Calculated properties

| crystal | functional | remark | change in diffusion activation energy from bulk to boundary (direction of lowest activation energy) [eV] | minimum Q_gb plus segregation energy, relative to lattice diffusion [eV] |
|---|---|---|---|---|
| Pd diffusion along the Σ7 (21-30)[0001] symmetric tilt grain boundary in hcp Ru | RPBE | the same calculation in r2SCAN missed its lab check; may depend on the cell's width | -1.67 | -2.46 |